Simulation summary

Q: What does r²SCAN give for Ag1 La1 Zn1 (space group Pnma)?
A: The average QTAIM charge of La is 1.38 e, the average QTAIM charge of Ag is -0.96 e and the average QTAIM charge of Zn is -0.42 e.

Task: estimate the r²SCAN result for Pd7 W1 (space group I4/mmm).
Answer: average QTAIM charge of W 1.20 e and average QTAIM charge of Pd -0.17 e